{"formula": "bare Ru(0001) surface relative to amorphous SiO2 with 4.1 OH nm⁻²", "case": "initial uptake of dicarbonyl(cyclopentadienyl)(ethyl)ruthenium after the inhibitor acetylacetone (enol) (100 Pa; a layer with a one-molecule gap in each cell wherever it stays), precursor at 10 Pa", "xc": "transition-state theory on rev-vdW-DF2//r2SCAN+rVV10 (no better than guessing on published processes)", "remark": "this method missed its lab check on sticking probabilities; first steps on ideal surfaces, not a film's selectivity; one patch of a glass that a learned potential made; the slab has a lower form; this approach missed its lab check on selectivity; uptake on Ru(0001) may be too high; uptake on SiO2 is rough", "log10 of the uptake rate on Ru(0001) over that on SiO2 (150 °C)": 4.8, "log10 of the uptake rate on Ru(0001) over that on SiO2 (250 °C)": 3.6, "log10 of the uptake rate on Ru(0001) over that on SiO2 (350 °C)": 2.7}